{"compound": "Ni-Ag-Zn compound NiAgZn5", "space_group": "P4/mmm, no. 123", "method": "HSE06", "density of electronic states g(E) within roughly 0.2 eV on either side of the Fermi level [states/eV per atom]": 0.287}
{"compound": "Mg2Rh2P (magnesium rhodium phosphide)", "space_group": "P4/mbm, no. 127", "method": "vdW-DF-cx", "density of electronic states g(E) within roughly 0.2 eV on either side of the Fermi level [states/eV per atom]": 0.458}
{"compound": "Ir-Cd-Ga compound Ir2CdGa", "space_group": "P4/mmm, no. 123", "method": "r2SCAN", "density of electronic states g(E) within roughly 0.2 eV on either side of the Fermi level [states/eV per atom]": 0.275, "mean magnitude of the group velocity on the Fermi surface [10⁵ m/s]": 8.358}
{"compound": "Co-Al compound CoAl4", "space_group": "I4/mmm, no. 139", "system": "+1.12% [110]/[001] shear strain", "method": "optB88-vdW", "density of electronic states g(E) within roughly 0.2 eV on either side of the Fermi level [states/eV per atom]": 0.422}
{"compound": "PdPtAgAl", "space_group": "I4/mmm", "method": "r²SCAN+SOC", "density of electronic states g(E) within roughly 0.2 eV on either side of the Fermi level [states/eV per atom]": 0.263}
{"compound": "Rh2LaSi2P", "space_group": "I4/mmm, no. 139", "method": "HSE06", "density of electronic states g(E) within roughly 0.2 eV on either side of the Fermi level [states/eV per atom]": 0.345, "shear modulus (VRH average) [GPa]": 31.73, "Young's modulus (Voigt–Reuss–Hill average) [GPa]": 87.36, "single-crystal elastic constant C11 [GPa]": 206.0, "single-crystal elastic constant C12 [GPa]": 122.0, "single-crystal elastic constant C13 [GPa]": 63.92}
{"compound": "Mo-Ru compound Mo5Ru", "space_group": "P4/mmm, no. 123", "method": "LDA", "density of electronic states g(E) within roughly 0.2 eV on either side of the Fermi level [states/eV per atom]": 1.058}
{"compound": "Rh-Cu-Al compound RhCu2Al4", "space_group": "Cmmm, no. 65", "method": "PBEsol", "density of electronic states g(E) within roughly 0.2 eV on either side of the Fermi level [states/eV per atom]": 0.249, "shear modulus (VRH average) [GPa]": 84.97, "Young's modulus (Voigt–Reuss–Hill average) [GPa]": 211.7, "Poisson's ratio νH in the Hill approximation": 0.246, "vL (polycrystal) [km/s]": 6.681, "vt (polycrystal) [km/s]": 3.879}
{"compound": "RuRhNiAl3", "space_group": "P4mm", "method": "r²SCAN+rVV10", "density of electronic states g(E) within roughly 0.2 eV on either side of the Fermi level [states/eV per atom]": 0.259, "polarization-averaged intraband plasma energy [eV]": 4.429, "unscreened plasma energy in the basal plane [eV]": 4.691, "intraband plasma frequency ωp (E ∥ c) [eV]": 3.853, "bulk resistivity × MFP, directional mean [10⁻¹⁶ Ω m²]": 16.60, "bulk resistivity × MFP, basal plane [10⁻¹⁶ Ω m²]": 13.82}
{"compound": "Te", "space_group": "Pm-3m", "method": "rSCAN", "density of electronic states g(E) within roughly 0.2 eV on either side of the Fermi level [states/eV per atom]": 0.563, "mean magnitude of the group velocity on the Fermi surface [10⁵ m/s]": 15.65}
{"compound": "ZrVW2N2 (zirconium vanadium tungsten nitride)", "space_group": "Amm2, no. 38", "method": "optPBE-vdW", "density of electronic states g(E) within roughly 0.2 eV on either side of the Fermi level [states/eV per atom]": 0.619}
{"compound": "Mg-Sc-Ti compound MgScTi", "space_group": "P4/nmm, no. 129", "system": "lattice parameters set to MgScZr values", "method": "LDA", "density of electronic states g(E) within roughly 0.2 eV on either side of the Fermi level [states/eV per atom]": 1.526}
{"compound": "Ti-Rh-Al compound TiRhAl2", "space_group": "P4/mmm, no. 123", "method": "MS2", "density of electronic states g(E) within roughly 0.2 eV on either side of the Fermi level [states/eV per atom]": 0.633, "mean magnitude of the group velocity on the Fermi surface [10⁵ m/s]": 3.572}
{"compound": "TaMo2CrO6 (tantalum molybdenum chromium oxide)", "space_group": "R3, no. 146", "method": "PBEsol+SOC", "remark": "doubtful", "density of electronic states g(E) within roughly 0.2 eV on either side of the Fermi level [states/eV per atom]": 0.352, "highest spin moment of any atom [μ_B]": 2.146, "maximum magnitude of the site-projected orbital moment [μ_B]": 0.041}
{"compound": "Ba3ZnO (barium zinc oxide)", "space_group": "Pm-3m, no. 221", "method": "SCAN", "density of electronic states g(E) within roughly 0.2 eV on either side of the Fermi level [states/eV per atom]": 0.932}
{"compound": "RhPtNiAl3", "space_group": "P3m1", "system": "-3% biaxial strain in the (0001) plane", "method": "LDA", "density of electronic states g(E) within roughly 0.2 eV on either side of the Fermi level [states/eV per atom]": 0.500}
{"compound": "Sn2TiTe6 (tin titanium telluride)", "space_group": "C2/m, no. 12", "method": "HSE03+SOC", "density of electronic states g(E) within roughly 0.2 eV on either side of the Fermi level [states/eV per atom]": 0.507}
{"compound": "Ru-Pd-Zn-Ga compound RuPdZnGa", "space_group": "F-43m, no. 216", "method": "HSE06", "density of electronic states g(E) within roughly 0.2 eV on either side of the Fermi level [states/eV per atom]": 0.260, "mean magnitude of the group velocity on the Fermi surface [10⁵ m/s]": 8.415}
{"compound": "Au2Al2SeTe3", "space_group": "P3m1", "method": "rMS-RPBEl", "density of electronic states g(E) within roughly 0.2 eV on either side of the Fermi level [states/eV per atom]": 0.768}
{"compound": "Hf-Au-Zn compound HfAuZn", "space_group": "P-6m2, no. 187", "method": "PBEsol", "density of electronic states g(E) within roughly 0.2 eV on either side of the Fermi level [states/eV per atom]": 0.558, "mean magnitude of the group velocity on the Fermi surface [10⁵ m/s]": 5.631, "shear modulus (VRH average) [GPa]": 58.41, "Young's modulus (Voigt–Reuss–Hill average) [GPa]": 154.3, "single-crystal elastic constant C11 [GPa]": 271.3, "single-crystal elastic constant C12 [GPa]": 109.2}
{"compound": "CaPdAlSi2 (calcium palladium aluminum silicide)", "space_group": "I-4m2, no. 119", "method": "PBEsol", "density of electronic states g(E) within roughly 0.2 eV on either side of the Fermi level [states/eV per atom]": 0.219}
{"compound": "LaFeGa5", "space_group": "P4/mmm", "method": "TM", "remark": "not the ground state; doubtful", "density of electronic states g(E) within roughly 0.2 eV on either side of the Fermi level [states/eV per atom]": 0.489}
{"compound": "Ba4TeSI2", "space_group": "P2/m", "method": "LDA", "density of electronic states g(E) within roughly 0.2 eV on either side of the Fermi level [states/eV per atom]": 0.508}
{"compound": "AlPbP (aluminum lead phosphide)", "space_group": "P3m1, no. 156", "method": "r2SCAN", "density of electronic states g(E) within roughly 0.2 eV on either side of the Fermi level [states/eV per atom]": 0.423}